Cu2GaAlS2Se2 in C2 by r²SCAN => lowest optical phonon at the zone centre (negative if imaginary) 67.12 cm⁻¹
tetragonal SiBr4 in I-42m, at 1 GPa by HSE06+D3 => theoretical band gap 5.42 eV
trigonal Pb3HgS2Te2 in P3m1 by PET-OMat-S (machine-learned potential) => lowest optical phonon at the zone centre (negative if imaginary) 10.13 cm⁻¹
rhombohedral NaCdTeI in R3m by PBEsol => lowest optical phonon at the zone centre (negative if imaginary) 19.18 cm⁻¹, mean electronic relative permittivity 6.690, long-wavelength refractive index (mean over directions) 2.587